DFT results

PBEsol on r²SCAN geometries predicts that interstitially incorporated Ga in amorphous Si4O5N2 (mean over cells' lowest sites) (remark: not checked against measurements; a learned potential made the glass; charge or spin leaves the guest in some cells) has a transition level above valence band (+2/+1) of 0.06 eV. HSE gives Br_Se defect in a free-standing 1T-PtSe2 monolayer (remark: such values missed their lab check) a transition level above valence band (+1/0) of 0.93 eV, a transition level below conduction band (+1/0) of 1.05 eV, a transition level relative to the vacuum level (+1/0) of -5.21 eV, a transition level above valence band (0/-1) of 1.84 eV, a transition level below conduction band (0/-1) of 0.14 eV and a transition level relative to the vacuum level (0/-1) of -4.29 eV.